## LaSb (P4/mmm), (110) surface, 11.7 Å film
DFT (PBEsol) results
remark: doubtful
work function: 3.6 eV

## (10$\bar{1}$0) WTi$_{2}$O$_{6}$ surface (P$\bar{3}$1m), t$_{film}$ = 17.2 Å
DFT (PBEsol) results
remark: doubtful
work function: 3.4 eV